Ta2As4O11 (space group P-1) by r²SCAN → shear modulus 32 GPa, elastic modulus (E) 73 GPa
Rb4TiO4 (rubidium titanium oxide) (space group P-1) by r²SCAN → formation energy from the elements -2.21 eV per atom
Mg3In2S6 (magnesium indium sulfide) (space group R3) by r²SCAN+rVV10 → mass density 3.07 g/cm^3, energy relative to competing phases 78 meV atom⁻¹, cohesion energy 3.87 eV per atom
Bi(SeO3)Cl (space group P212121) by r²SCAN+rVV10 → total magnetic moment per atom 0.00 μB/atom
ikunolite (Bi4S3) by r²SCAN+D4 → shear modulus 15 GPa, elastic modulus (E) 38 GPa
NiTaO4 (nickel tantalum oxide) (space group I41md), (100) surface by r²SCAN → surface energy per unit area 0.85 J m-2
HfS2I2 (space group C2/m) by Boltzmann equation in r²SCAN+D4 → fraction of the phonon thermal conductivity carried by interband tunneling at room temperature (r2SCAN BTE) 2.49 %, r2SCAN BTE lattice thermal conductivity at room temperature, averaged over x, y and z 2.75 W/(m·K), mean relative phonon linewidth at room temperature (dispersion-corrected r2SCAN) 2.1 %, lattice contribution to the thermal conductivity along the least conducting axis at room temperature, calculated by solving the BTE with the r²SCAN functional 0.54 W/(m·K), r2SCAN+rVV10 anisotropy ratio (max/min) of the lattice thermal conductivity at room temperature 7.8
Ca2Rh3P (space group R-3m) by phonons alone in r²SCAN, at 300 K → r2SCAN electron mean free path at room temperature, including any spin-orbit correction 5.0 nm, phonon-limited electrical resistivity at room temperature (r2SCAN, including any spin-orbit correction) 36.50 μΩ-cm